First-principles data

| crystal | symmetry | system | functional | remark | result |
|---|---|---|---|---|---|
| monoclinic HfO2 | - | Mg–Mg defect pair (Mg(Hf)–Mg(Hf)), charge -2, atom: Mg with 7 O at 2.02 to 2.33 Å, part of the defect | PBEsol ΔSCF on r2SCAN geometries | such values missed their lab check, which had only other elements; the frozen core may make Mg's shifts 10 to 20% too large | Mg 2p BE shift referenced to the magnesium-on-hafnium defect with charge -2 0.24 eV |
| 4H-SiC | P63mc | Mg on Si's site next to O on C's site, 4H polytype, charge 0, on the Si site with 4 C at 1.88 to 1.89 Å and the C site with 4 Si at 1.88 to 1.90 Å, atom: Mg with 3 C at 2.06 to 2.07 Å and 1 O at 2.12 Å, part of the defect | PBEsol ΔSCF on r2SCAN geometries | such values missed their lab check, which had only other elements; the frozen core may make Mg's shifts 10 to 20% too large | Mg 2p BE shift referenced to the magnesium-on-silicon defect with charge -2 1.66 eV |